Computed values

At the MACE-MPA-0 (machine-learned potential) level, trigonal SrHfN2O8 [#147] shows a G_VRH of 20.88 GPa, a Young's modulus (Voigt–Reuss–Hill average) of 55.58 GPa, an elastic stiffness c11 of 107.2 GPa, an elastic stiffness c12 of 28.82 GPa, an elastic stiffness c13 of 35.22 GPa and an elastic stiffness c33 of 82.03 GPa. According to PET-OMAD-S (machine-learned potential), monoclinic Pd4CuAg [#12] has a G_VRH of 49.55 GPa, a Young's modulus (Voigt–Reuss–Hill average) of 135.7 GPa, a ν_VRH of 0.369, a polycrystalline longitudinal sound velocity of 4.561 km/s, a vt (polycrystal) of 2.079 km/s and an elastic-constant Debye temperature TD of 286.7 K.